Simulation summary

According to DFT-HSE06, monoclinic In<sub>2</sub>GaAlAs<sub>3</sub>P (Cm, No. 8) has a lattice constant a of 13.68 Å, a lattice constant b of 4.127 Å, a lattice constant c of 7.153 Å, a density of 4.857 g/cm³, a mean distance to the nearest neighbour of 2.461 Å and a β of the conventional cell of 99.83 °.
According to DFT-r2SCAN, cubic ScNiSn (F-43m, No. 216) has an electron-phonon coupling constant λ of 0.542 and an electrons' mean free path at 300 K of 3.393 nm.
At the r²SCAN+SOC level, hexagonal Hf<sub>2</sub>SiO (P6<sub>3</sub>/mmc, No. 194) (+1% biaxial strain in the (0001) plane) shows a density of states within about 0.2 eV of the Fermi level of 0.282 states/eV per atom, an energy relative to the unstrained cell of 2.178 meV/atom and a mean in-plane stress, positive in tension of 2.361 GPa.
At the rMS-RPBEl level, SiSn (P-6m2) (at 1.5 GPa) shows a computed smallest direct gap of 0.409 eV.
According to DFT-HSE06, tetragonal YZr<sub>2</sub>N<sub>3</sub> (I4/mmm, No. 139) (-0.5% biaxial strain in the (001) plane) has a density of states within about 0.2 eV of the Fermi level of 0.195 states/eV per atom, an energy relative to the unstrained cell of 1.077 meV/atom and a mean in-plane stress, positive in tension of -2.835 GPa.
At the DFT-r2SCAN level, TlFeB2O6 (R-3) (on the lattice of InFeB2O6) (remark: without LO-TO splitting) shows a top optical phonon of 1260 cm⁻¹.
According to HSE12s+SOC, Cs2Al2P2S (C2/m) (+2% biaxial strain in the (001) plane, other dimensions held) has a computed band gap of 2.58 eV.
At the DFT-r2SCAN level, Mg6CdZnS8 (P4/mmm) shows a hole mass (harmonic mean over directions) of 0.453 m_e.